First-principles data

Compound; Symmetry; Case; Method; Remark; Highest zone-center phonon [cm⁻¹]
ordered Sn₀.₅Ge₀.₄Si₀.₁; Imm2, no. 44; [001], [100] shear strain component = +0.75%; DFT (r2SCAN); without LO-TO splitting; 345
Fe3Ge; Pm-3m; -1.6% biaxial strain in the (001) plane; DFT (r2SCAN); without LO-TO splitting; 309
IrCu2; Immm; -; hybrid DFT (HSE06); without LO-TO splitting; 200
Na₂S₃SeSiSr; P1, no. 1; at the lattice parameters of SrAg₂SiS₃Se; DFT (r2SCAN); without LO-TO splitting; 503